formula & space group & case & functional & remark & result \\
\hline
Zr2Pt3Se10 & C2/m & sheet, 2 layers & LDA & - & hole effective mass (harmonic mean over directions) 2.362 m_e \\
SrZn3 & Pmmn & (100) surface, 8.6 Å film & HISS & doubtful: it includes the strain energy of another functional's geometry & surface energy σ 0.8 J/m^2 \\